Computed values

1. AgNiF3 in Pnma: r2SCAN+U vibrational free energy F_vib at T = 50 K 41 meV atom⁻¹, vibrational free energy F_vib at T = 100 K 38 meV atom⁻¹, vibrational free energy F_vib at T = 200 K 22 meV atom⁻¹, vibrational free energy F_vib at T = 298 K -4 meV atom⁻¹, vibrational free energy F_vib at T = 600 K -124 meV atom⁻¹, vibrational free energy F_vib at T = 1000 K -341 meV atom⁻¹
2. Lu(OH)₂Cl in P2₁/m: r2SCAN+rVV10 vibrational free energy F_vib at T = 50 K 139 meV atom⁻¹, vibrational free energy F_vib at T = 100 K 138 meV atom⁻¹, vibrational free energy F_vib at T = 200 K 129 meV atom⁻¹, vibrational free energy F_vib at T = 298 K 114 meV atom⁻¹, vibrational free energy F_vib at T = 600 K 36 meV atom⁻¹, vibrational free energy F_vib at T = 1000 K -116 meV atom⁻¹